First-principles data

crystal & space group & system & theory & remark & result \\
\hline
W-Ir-In compound WIr2In & #123 & (110) face, d_slab = 12.1 Å & DFT (r2SCAN) & - & mean distance to the nearest neighbour 2.685 Å; distance between the film's outermost nuclei 11.32 Å; shortest distance between two atoms 2.550 Å \\
Au-Ag-Zn compound Au2AgZn & #123 & (110) face, d_slab = 8.3 Å & DFT (r2SCAN) & - & mean distance to the nearest neighbour 2.690 Å; distance between the film's outermost nuclei 6.724 Å; shortest distance between two atoms 2.623 Å \\
vanadium molybdenum arsenide (VMoAs4) & #8 & (010) face, d_slab = 9.8 Å & DFT (r2SCAN) & - & mean distance to the nearest neighbour 2.504 Å; distance between the film's outermost nuclei 8.614 Å; shortest distance between two atoms 2.398 Å \\
yttrium indium phosphide (Y2InP) & #166 & (11-20) face, d_slab = 3.9 Å & DFT (r2SCAN) & - & mean distance to the nearest neighbour 2.764 Å; distance between the film's outermost nuclei 1.822 Å; shortest distance between two atoms 2.679 Å \\
Ti-V-Ir compound Ti4VIr3 & #139 & (100) face, d_slab = 4.3 Å & DFT (r2SCAN) & - & mean distance to the nearest neighbour 2.537 Å; distance between the film's outermost nuclei 2.499 Å; shortest distance between two atoms 2.501 Å \\
calcium cobalt silicide (CaCo2Si2) & - & (100) slab, approx. thickness 10 Å, Zn instead of the outermost Co & DFT-PBEsol & - & mean distance to the nearest neighbour 2.428 Å; height between the outermost atoms 8.077 Å; distance from a replaced site to the nearest atom of the rest of the film 2.334 Å \\
Ba2Sr8Mg & C2/m & (110) surface, 12.1 Å film & DFT (r2SCAN) & - & mean distance to the nearest neighbour 3.828 Å; distance between the film's outermost nuclei 12.11 Å; shortest distance between two atoms 3.536 Å \\
zirconium tin platinum sulfide (ZrSnPtS6) & #8 & freestanding sheet, 1-layer-thick film & r2SCAN+rVV10 & - & mean distance to the nearest neighbour 2.459 Å; height between the outermost atoms 3.015 Å; lattice constant a 3.617 Å; lattice constant b 18.29 Å \\
Sc-Ni-Zn compound Sc4Ni5Zn & #123 & (110) face, d_slab = 6.6 Å & DFT (r2SCAN) & - & mean distance to the nearest neighbour 2.575 Å; distance between the film's outermost nuclei 4.608 Å; shortest distance between two atoms 2.367 Å \\
niobium molybdenum selenide (NbMo2Se6) & #8 & freestanding sheet, 2L & r2SCAN+D3(BJ) & - & mean distance to the nearest neighbour 2.536 Å; height between the outermost atoms 9.731 Å; mean spacing of the layers 6.364 Å \\
potassium barium mercury antimonide (KBaHgSb) & #216 & (110) face, d_slab = 5.8 Å & hybrid DFT (HSE06) & - & mean distance to the nearest neighbour 3.482 Å; distance between the film's outermost nuclei 3.975 Å; shortest distance between two atoms 3.367 Å \\
K2SCl6 & C2/m & (110) surface, 11.1 Å film & DFT (r2SCAN) & - & mean distance to the nearest neighbour 2.544 Å; distance between the film's outermost nuclei 8.342 Å; shortest distance between two atoms 2.302 Å \\
manganese cobalt aluminum boride (Mn2CoAl2B2) & #65 & (100) face, d_slab = 7.1 Å & DFT (r2SCAN) & - & mean distance to the nearest neighbour 2.111 Å; distance between the film's outermost nuclei 6.106 Å; shortest distance between two atoms 1.748 Å \\
Sr-Rh-Ga compound Sr6RhGa2 & #189 & (10-10) face, d_slab = 7.6 Å & DFT (r2SCAN) & - & mean distance to the nearest neighbour 3.164 Å; distance between the film's outermost nuclei 6.677 Å; shortest distance between two atoms 3.109 Å \\
Ir5CoAl4 & - & (110) film, about 8 Å thick, with Ni for the outermost Co & DFT-PBEsol & - & mean distance to the nearest neighbour 2.527 Å; height between the outermost atoms 6.650 Å; distance from a replaced site to the nearest atom of the rest of the film 2.548 Å \\
YPtSn & P-62m & (10-10) surface, 6.4 Å film & DFT (r2SCAN) & - & mean distance to the nearest neighbour 2.802 Å; distance between the film's outermost nuclei 4.946 Å; shortest distance between two atoms 2.698 Å \\
Ba4Mg3 & I4/mmm & (101) surface, 12.5 Å film & DFT-PBEsol & - & mean distance to the nearest neighbour 3.508 Å; distance between the film's outermost nuclei 12.17 Å; shortest distance between two atoms 3.139 Å \\
W-Cr compound W2Cr & - & (101) slab, around 12 Å thick, {310} surface in the parent cubic setting, substitutional Mn on the outermost W sites & DFT-PBEsol & doubtful & mean distance to the nearest neighbour 2.551 Å; height between the outermost atoms 10.24 Å; distance from a replaced site to the nearest atom of the rest of the film 2.513 Å \\
tantalum niobium silicide (Ta2NbSi2) & #127 & (100) face, d_slab = 13.4 Å & DFT (r2SCAN) & - & mean distance to the nearest neighbour 2.527 Å; distance between the film's outermost nuclei 11.88 Å; shortest distance between two atoms 2.419 Å \\
NbCrTe5 & P21/m & (010) surface, 9.6 Å film & DFT-PBEsol & - & mean distance to the nearest neighbour 2.676 Å; distance between the film's outermost nuclei 8.091 Å; shortest distance between two atoms 2.553 Å \\
Ni-Ag-Al compound NiAgAl2 & #123 & (110) face, d_slab = 10.2 Å & DFT (r2SCAN) & - & mean distance to the nearest neighbour 2.523 Å; distance between the film's outermost nuclei 8.325 Å; shortest distance between two atoms 2.362 Å \\
HfZr4C4N & #139 & (001) face, d_slab = 11.6 Å & DFT (r2SCAN) & - & mean distance to the nearest neighbour 2.295 Å; distance between the film's outermost nuclei 9.246 Å; shortest distance between two atoms 2.276 Å \\
Mn-Au-Al compound Mn2Au3Al & #99 & (110) face, d_slab = 4.8 Å & DFT (r2SCAN) & - & mean distance to the nearest neighbour 2.693 Å; distance between the film's outermost nuclei 2.670 Å; shortest distance between two atoms 2.668 Å \\
hafnium silicide (Hf3Si) & - & (111) slab, approx. thickness 7 Å, Ni instead of the outermost Hf & DFT-PBEsol & - & mean distance to the nearest neighbour 2.445 Å; height between the outermost atoms 4.267 Å; distance from a replaced site to the nearest atom of the rest of the film 2.326 Å \\
Rh-Co-Al compound Rh2CoAl & #156 & (11-20) face, d_slab = 6.7 Å & DFT (r2SCAN) & - & mean distance to the nearest neighbour 2.443 Å; distance between the film's outermost nuclei 5.659 Å; shortest distance between two atoms 2.349 Å \\
Au-Ag compound Au3Ag & #139 & (100) face, d_slab = 4.1 Å & DFT (r2SCAN) & - & mean distance to the nearest neighbour 2.837 Å; distance between the film's outermost nuclei 2.290 Å; shortest distance between two atoms 2.826 Å \\
Cu-Al compound Cu5Al & #189 & (10-10) face, d_slab = 3.8 Å & DFT (r2SCAN) & - & mean distance to the nearest neighbour 2.446 Å; distance between the film's outermost nuclei 2.419 Å; shortest distance between two atoms 2.416 Å \\
Al2B3As3Sb2 & #44 & (010) face, d_slab = 7.5 Å & DFT (r2SCAN) & - & mean distance to the nearest neighbour 2.221 Å; distance between the film's outermost nuclei 6.857 Å; shortest distance between two atoms 2.043 Å \\
Ni-Sn-Bi compound NiSnBi & #166 & (11-20) face, d_slab = 8.5 Å & DFT (r2SCAN) & - & mean distance to the nearest neighbour 2.570 Å; distance between the film's outermost nuclei 6.617 Å; shortest distance between two atoms 2.500 Å \\
La-Pd-Zn-Ga compound LaPdZnGa2 & #119 & (100) face, d_slab = 4.3 Å & DFT (r2SCAN) & - & mean distance to the nearest neighbour 2.600 Å; distance between the film's outermost nuclei 2.833 Å; shortest distance between two atoms 2.491 Å \\
Al2B4N5P & #146 & freestanding sheet, 2L & HSE06+D3 & - & mean distance to the nearest neighbour 1.555 Å; height between the outermost atoms 10.09 Å; mean spacing of the layers 6.577 Å \\
cesium ruthenium oxide (Cs4RuO4) & #87 & (100) face, d_slab = 4.3 Å & hybrid DFT (HSE06) & not the ground state & mean distance to the nearest neighbour 2.350 Å; distance between the film's outermost nuclei 3.802 Å; shortest distance between two atoms 1.871 Å \\